First-principles data

crystal & symmetry & system & functional & remark & result \\
\hline
BeO & F-43m, #216 & Cl atom occupying an O lattice site, substituted fraction x = 1/27 & DD-RSH-CAM & doubtful & net spin moment of the cell 0.000 μB; largest spin moment on one atom 0.000 μB \\
SnIn6Ag12 & R-3, #148 & neutral Sn antisite on the Ag site (10-fold site), 38-atom simulation cell & HSE06 & - & density of states within about 0.4 eV of the Fermi level 0.251 states/eV per atom \\
Al2Zn2Ca(100) & I4/mmm, #139 & 8.2 Å thin film & HSE06 & doubtful & density of states within about 0.2 eV of the Fermi level 0.373 states/eV per atom \\
In4Au3 & I-43d, #220 & neutral In-site vacancy, 28-atom supercell, Au-rich conditions & rMS-RPBEl & doubtful: it includes the strain energy of another functional's geometry & formation energy 0.4 eV \\
Sn3Y4Si5 & C2, #5 & - & PET-OMAD-S (machine-learned potential) & - & bulk modulus 69 GPa \\
CoCu3Al4 & P4/mmm & (110) surface, 4.1 Å film & PBEsol & - & density of states within about 0.2 eV of the Fermi level 0.485 states/eV per atom; largest spin moment on one atom 0.562 μB \\
Au4Pt(101) & I4/m, #87 & 3.4 Å thin film & PET-MAD-S 1.6 (machine-learned potential) & - & surface energy 1.2 J/m2 \\
CuSrSF & P4/nmm, #129 & Bi atom occupying a S lattice site, substituted fraction x = 1/8 & r2SCAN & - & lattice constant a 3.983 Å; lattice constant c 8.787 Å; mean distance from the doped site to its 4 nearest neighbours 2.636 Å; change in volume per atom 3.913 % \\